Formula, Space group, expt., Theory, Calculated smallest valence-to-conduction band gap at the same k-point [eV]
ordered Hg0.25Cd0.75Te, I-42m, "Hg0.25Cd0.75Te (alloy, F-43m): optical gap 1.15 eV (film, electrodeposited as x = 0.72, annealed at 300 C with Hg loss, optical absorption)", HSE06, 1.086